| Compound | Space group | Method | Maximum zone-center phonon frequency without the nonanalytic correction [1/cm] | Relative contribution of the strongest band to the total infrared intensity [%] | Band strength A of the most intense infrared absorption [km/mol per formula unit] | Volume-normalized sum of all IR mode intensities [km/mol per Å³] |
|---|---|---|---|---|---|---|
| Cu1 Mo1 O5 Zn1 | C2/m, monoclinic | r2SCAN+U | 945 | 20 | 1000 | 46.14 |